Computed values

| Crystal | Case | Method | Remark | Result |
|---|---|---|---|---|
| clean SrO-terminated (001) surface of tetragonal SrTiO3 | etch step CHF3(g) → CHF2 (on 1 O and 2 Sr) + F (on 4 Sr and 1 Ti) (CHF3 breaking its C-F bond), simulation cell with a 1.21 nm² cross-section parallel to the surface | r2SCAN+rVV10 | not checked against measurements | ΔE_rxn (separated reactants → product) -3.21 eV |
| regular Al–O linkage near the interface of an amorphous Al2O3 film on a bixbyite In2O3(001) surface | 0.4 Å into the amorphous Al2O3 from interface 1, total charge 0, reaction: Al-O + H2 → Al-H + H-O | r2SCAN+rVV10 + transition-state theory with a kT/h prefactor | one path at one site in one model; the bonds that change differ from those named; not checked against measurements | decadic logarithm of the forward rate constant in 1/s, corrected for zero-point energy, at 125 °C -2.5; decadic logarithm of the forward rate constant in 1/s, corrected for zero-point energy, at 400 °C 4.0 |
| 4H-silicon carbide | silicon divacancy, h-site Si next to h-site Si, N↑ − N↓ equivalent to 6 μB with defect charge -2 and 5 μB with defect charge -3, not the ground-state form but a metastable one at charge -2 | DD-r2SCAN | the same atoms are lower as another defect; the spin is unsure; the pair isn't bound at some charges | total mass-weighted distortion ΔQ (-2/-3) 0.82 amu^½ Å; peak atomic displacement for the -2/-3 charge-state pair 0.08 angstrom |
| amorphous Al2O3 film on amorphous Si3N4 | Al atom (bonded to 1 O at 1.78 Å and 3 N at 1.84 to 1.95 Å; 0.8 Å into the amorphous Si3N4 from the interface) in a stack | HSE06 ΔSCF | atoms' shifts narrowly missed their lab check; one small model of the interface; the frozen core made Al's shifts 12% off in test molecules; the band offset between the layers probably has the wrong sign | Al 2p BE shift (reference: mean peak position inside the amorphous Al2O3 film) -0.81 eV |
| nitrogen vacancy near the interface of (0001)-oriented Al0.25Ga0.75N with Al2O3 | 1.5 Å into the Al0.25Ga0.75N from interface 1, the Ga face, (0001), of Al0.25Ga0.75N against Al2O3, total charge +2, reaction: H in the N vacancy → the vacancy + H on a nearby anion | HISS + transition-state theory with a kT/h prefactor | one path at one site in one model; not checked against measurements | decadic logarithm of the forward rate constant in 1/s, corrected for zero-point energy, at 125 °C -11.9; decadic logarithm of the forward rate constant in 1/s, corrected for zero-point energy, at 400 °C -1.5 |
| the reaction CHCHCHCCH* → CHCCH* + C2H2* on Si-terminated TaSi2(10-12) | - | rev-vdW-DF2 | not checked against measurements; the surface itself rearranges | reaction energy with each species adsorbed separately -0.31 eV |
| polar orthorhombic (Pca21) ZrO2 with Y on 3.12% of the cation sites, Sc on 3.12% of the cation sites and compensating vacancies on 1.56% of the O sites | stress-free, one quasi-random Zr30YScO63 cell, uniform polarization reversal with the polar and spacer layers swapping roles | HSE06 on r2SCAN+rVV10 geometries | not checked against measurements | switching barrier E_b 35.0 meV per formula unit |
| gaseous SiH2ClBr | name: bromochlorosilane | PBE0-D3(BJ)//ωB97X-D3(BJ) | not checked against measurements | adiabatic electron affinity E_ea 0.62 eV; vertical detachment energy (VDE) of the anion 2.63 eV |
| interstitial carbon at an asymmetric grain boundary in bcc molybdenum (Σ23, 40.5°, (5 -14 3)∥(-5 -13 6)) | ML-potential energy ranking 3 of 82 (1 = lowest energy), solute loading 0.66 atoms per nm² | r2SCAN | not checked against measurements | segregation energy E_seg, referenced to the lowest-energy site in bulk Mo (negative means segregation is favorable) -2.31 eV |
| gas-phase reaction GeBr4 + NH3 → GeBr3(NH2) + HBr | - | transition-state theory on r2SCAN-D4//PBE0-D3(BJ) | not checked against measurements; the barrier from the reactants' complex may be much higher | log10 k_eff (s⁻¹) per molecule at 100 Pa co-reactant pressure and 200 °C -4.1; log10 k_eff (s⁻¹) per molecule at 100 Pa co-reactant pressure and 300 °C -3.0; log10 k_eff (s⁻¹) per molecule at 100 Pa co-reactant pressure and 400 °C -2.1 |
| surface of dried amorphous SiO2, with exposed Si atoms under strain and 1.4 free OH per square nanometre | O atom (bonded to C and Al, and to Si of the surface) of intact adsorbed AlMe2(OiPr), surface coverage 0.69 nm⁻² | r2SCAN ΔSCF on r2SCAN+rVV10 geometries | its lab check passed, but had no case like this; one small patch, and a learned potential made the glass; the surface is metastable, as it has a lower form; at best metastable, as a reacted form is lower | O 1s core ionization energy (relative to the vacuum level of the surface with no adsorbate, calibrated using one experimental peak) 538.85 eV; O 1s BE shift from the substrate signal 0.68 eV; O 1s initial-state shift vs. the substrate line 1.07 eV; ΔBE_final(O 1s) vs. substrate peak -0.39 eV |
| single Ru adatom on θ-TaN(0001), with a full layer of NH in the places of the next N | - | rev-vdW-DF2 | the same calculation in r2SCAN+rVV10 missed its lab check on metal adatoms; an idealized termination; one such structure, met by chance | adsorption energy vs. the gas-phase atom in the incorporated or restructured geometry -4.380 eV |